Calculated properties

Task: estimate the PBE+D3(BJ) result for Ge₂SiN₄ [Pm] ((001) biaxial strain, ε_∥ = +3%, ε_⊥ = 0).
Answer: harmonic mean of the directional hole effective masses 1.326 m_0

Q: What does DFT-PBE give for Hf7V [P-6m2] (+2% biaxial strain in the (0001) plane) (remark: doubtful: the average over energy may be far from the value at the Fermi level itself, and can even change the other way)?
A: The average DOS within approximately ±0.2 eV of the Fermi level is 1.186 states/eV per atom.